Compound & Symmetry & Functional & Result & experimental value \\
\hline
BaS·2H$_{2}$O & P4mm & r2SCAN+rVV10 & cell volume per atom 12.4 Å^3/atom & - \\
Eu$_{2}$BN$_{2}$Br & Pnnm & r2SCAN meta-GGA & theoretical smallest valence-to-conduction band separation at the same k-point 0.49 eV & - \\
MnLiAs & Fddd & r2SCAN meta-GGA & ρ 4.20 g/cm3; cohesive energy (E$_{coh}$) 3.25 eV atom⁻¹ & MnLiAs (LiMnP type, P4/nmm): density 4.02 g/cm³ (measured density) \\
InCdNiLi & F$\bar{4}$3m & r2SCAN meta-GGA & heat of formation -0.22 eV atom⁻¹ & - \\